crystal	symmetry	system	theory	remark	result
acid hydrolysis of the B-O bond in B(OH)2-OSi(OH)3 (a borosilicate glass cluster model) with H3O⁺ in aqueous solution	-	extra explicit waters: 6, etchant: 1 M, mechanism: associative, path: alternative to the lowest found	ωB97M-V/SMD//B3LYP-D4	this method missed its lab check; probably too high, as the hydronium must stay beside the bond	ΔG‡(25 °C, largest rise from reactants or any earlier minimum) 57.1 kJ/mol
gaseous AlMe(NiPr2)	-	name: (diisopropylamido)(methyl)aluminium	G0W0@ωB97X-D3(BJ)//ωB97X-D3(BJ)	not checked against measurements	ionisation energy of occupied level 13, counted from the highest, degenerate levels grouped 14.1 eV; ionisation energy of occupied level 14, counted from the highest, degenerate levels grouped 14.6 eV; ionisation energy of occupied level 15, counted from the highest, degenerate levels grouped 14.9 eV; ionisation energy of occupied level 16, counted from the highest, degenerate levels grouped 15.5 eV; ionisation energy of occupied level 17, counted from the highest, degenerate levels grouped 16.4 eV; ionisation energy of occupied level 18, counted from the highest, degenerate levels grouped 18.1 eV
In-Ga-Zn oxide (amorphous, 2:3:1 metal atomic ratio)	-	random atom, in the absence of defects	r2SCAN ΔSCF	not checked against measurements; a learned potential made the glass	mean O 1s core-level binding-energy shift over the 4 sites bonded to 3 Ga (relative to the O mean in the defect-free film) 0.66 eV; O 1s XPS binding energy shift from the oxygen average of the defect-free film, mean of the 9 sites coordinated to 2 In and 1 Ga -0.26 eV; O 1s XPS binding energy shift from the oxygen average of the defect-free film, mean of the 3 sites coordinated to 2 In and 2 Ga 0.51 eV; average O 1s chemical shift for oxygen bonded to 2 In, 1 Ga and 1 Zn (6 sites, relative to the mean oxygen binding energy in the defect-free film) -0.36 eV; O 1s XPS binding energy shift from the oxygen average of the defect-free film, mean of the 13 sites coordinated to 1 In and 2 Ga 0.01 eV; average O 1s chemical shift for oxygen bonded to 1 In, 2 Ga and 1 Zn (4 sites, relative to the mean oxygen binding energy in the defect-free film) 0.32 eV
ruthenium dioxide	P42/mnm, no. 136	cleavage fracture on (100) planes, rutile-type, interlayer spacing 0.50 Å at the cleavage plane, O as the top layer of each surface	r2SCAN+rVV10 on r2SCAN geometries	not checked against measurements	relaxed work of separation W_sep in the 1×1 surface cell (both surfaces combined) 4.10 J m⁻²
(100)-oriented Si0.5Ge0.5 in the 2×1 dimer reconstruction with one chemisorbed Cl at every dimer atom	-	C atom (in C2H4; bonded to 2 H and C, and to Si of the surface) of reacted C2H4 (inserted into a surface Ge-Si bond), adsorbate coverage of 0.82 per nm²	r2SCAN on r2SCAN+rVV10 geometries	one random arrangement of the alloy; other products may be lower	ground-state partial charge on C from Bader analysis -0.68 e; q_Bader(C) with the core hole (hole charge included) -1.39 e; Bader electron gain ΔN of the adsorbate in response to core ionization (overestimates the transferred charge) 0.45
gallium zinc oxide (amorphous, 1 Ga per 1 Zn)	-	H atom (neighbours Zn at 1.62 Å (which has 3 O), Zn at 1.70 Å (3 O); nearest O at 2.59 and 2.84 Å) at an O vacancy holding one H (charge 0; as H on metal; the missing O was bonded to 1 Ga and 2 Zn; nearest metals Zn at 1.6 Å, Ga at 1.9 Å, Zn at 1.9 Å, Ga at 3.3 Å and Ga at 3.4 Å)	HSE06 on r2SCAN geometries	a learned potential made the glass; this form is never the stable one in HSE06	Ns↑ − Ns↓ in the atom's PAW sphere 0.040 electrons
wurtzite aluminum nitride	-	Fe dopant on an Al site (FeAl), charge +1, spin 2, about C3v symmetry, nucleus: Al with 4 N at 1.87 to 1.90 Å, 3.14 Å from the atom with the most spin, mean of 6 alike	DD-PBE0 on HSE06 geometries	the sign means little, as η is near 1	quadrupole coupling constant CQ(²⁷Al) -2.60 MHz
the reactant complex of the gas-phase ligand exchange MoOCl3 + Al(C2H5)3 → MoO(C2H5)Cl2 + Al(C2H5)2Cl	-	doublet	PBE0-D3(BJ)//ωB97X-D3(BJ)	not checked against measurements	enthalpy relative to the separated reactants at 298 K -51.5 kJ/mol